Simulation summary

With r²SCAN+SOC, we obtain for conduction electrons in Sn2Cu4Sr (space group I4/mcm) (remark: The undoped crystal's own electrons and holes change the coefficient by 10 μV/K or more up to 10²¹ per cm³ at 300 K, up to 10²¹ at 600 K and up to 10²¹ at 900 K, and the second set's often at heavier doping and lower temperature too. Those values, of which some even have their sign reversed, hang on the overlap, and on giving electrons and holes the same relaxation time. r2SCAN can close a real gap) a Seebeck coefficient at 900 K (doping 1e+18 per cm³) of -4 μV/K, a Seebeck coefficient at 900 K (doping 1e+19 per cm³) of -4 μV/K, a Seebeck coefficient at 900 K (doping 1e+20 per cm³) of -3 μV/K and a Seebeck coefficient at 900 K (doping 1e+21 per cm³) of 0 μV/K.